DFT results

According to r2SCAN, Si: silicon with 1 As and 2 C added, and 2 Si removed, structure e7daf0 has a total energy change from the initial state of -2.16 eV.
At the PBEsol level, HfO2: monoclinic HfO2 with 1 Al and 1 H added, and 1 Hf and 2 O removed, structure feac23 shows a total energy change from the initial state of -0.05 eV.